Computed values

With r2SCAN+rVV10, we obtain for the (201) Y6Bi5Te7 surface in C222, #21 a surface energy of 0.59 J/m2.

With r2SCAN, we obtain for the (11-20) surface of WSi in P-6m2 a surface energy of 2.59 J/m2.

With r2SCAN+rVV10, we obtain for the (111) SiPF7 surface in Pmn21, #31 a surface energy of 0.11 J/m2.

Calculations on the (110) NiPd3O8 surface in P4332, #212 (treated as non-magnetic) with r2SCAN yield a surface energy of 1.90 J/m2.